First-principles data

* polar Pca2_1 Hf0.5Zr0.5O2(001) slab between the Ta faces of two TaN(111) electrodes shorted together, 8 cation planes thick, ordered alloy, rock-salt TaN strained to fit the film, abrupt single-domain model, polarization counted from cubic fluorite, with 1/2 H added for each outermost cation at its top interface, polarized away from the top interface, at the interface that the polarization points away from: r²SCAN+rVV10 (remark: not checked against measurements) number of contacts per unit area between film H and electrode Ta atoms 5.0 per nm², length of the shortest contact between hydrogen in the film and tantalum in the electrode 1.82 Å, average H–Ta contact length (H in the film, Ta in the electrode) 1.94 Å, number of contacts per unit area between film O and electrode Ta atoms 22.7 per nm², length of the shortest contact between oxygen in the film and tantalum in the electrode 2.11 Å, average O–Ta contact length (O in the film, Ta in the electrode) 2.18 Å